Simulation summary

1. PrZn3P3 (space group P63/mmc), Au substituting for Zn (3-fold site), 1 in 18: SevenNet-0 (machine-learned potential) substitution energy 0.56 eV
2. Ga-Al compound GaAl$_{5}$ (space group P$\bar{6}$m2, hexagonal), Cu substituting for Ga (CuGa), 1-in-4 replacement: DFT-PBEsol substitution energy 0.07 eV
3. Ga5As4Sb (space group I-4), Pb substituting for Ga (next to 4 As), 1 in 20: DFT-r2SCAN (remark: doubtful) substitution energy 1.65 eV
4. Hf-Zr-Zn compound HfZr$_{4}$Zn$_{5}$ (space group P4/mmm, tetragonal), Mo substituting for Hf (MoHf), 1-in-4 replacement: r²SCAN+D3(BJ) substitution energy 1.68 eV
5. MgLaZn (space group P31m), Li substituting for Zn (next to 6 La and 3 Mg), 1 in 9: DFT-r2SCAN substitution energy 0.93 eV
6. Y-Hf-Zn compound Y$_{2}$Hf$_{3}$Zn$_{2}$ (space group R3m, rhombohedral), In substituting for Zn (InZn) (next to 4 Hf, 4 Y and 3 Zn), 1-in-8 replacement: rev-vdW-DF2 (remark: doubtful: it includes the strain energy of another functional's geometry) substitution energy 0.14 eV
7. LiVN$_{2}$ (lithium vanadium nitride) (space group I$\bar{4}$2d, tetragonal), Zn substituting for Li ($\mathrm{Zn_{Li}}$), 1-in-8 replacement: r²SCAN+D3(BJ)-ATM substitution energy 1.19 eV
8. H-type La$_{2}$Si$_{2}$O$_{7}$ (space group P$\bar{1}$, triclinic), Lu substituting for La (LuLa) (site 1 of 4), 1-in-8 replacement: DFT-PBEsol substitution energy 0.78 eV